| formula | case | theory | remark | migration barrier of the Ru vacancy (along [2-1-10]) [eV] | migration barrier of the Ru vacancy (along [01-10]) [eV] | migration barrier of the Ru self-interstitial (along [2-1-10]) [eV] | migration barrier of the Ru self-interstitial (along [01-10]) [eV] |
|---|---|---|---|---|---|---|---|
| Ru self-diffusion along the coincidence interface of Ru(0001) with Ti-terminated TiN(111) | coincidence-site match of 16:13 surface cells, θ = 13.9°, TiN strain 0.3%, 0.3% | GGA-PBEsol | the same calculation in r2SCAN missed its lab check; an idealized interface | 2.38 | 2.38 | 1.52 | 1.52 |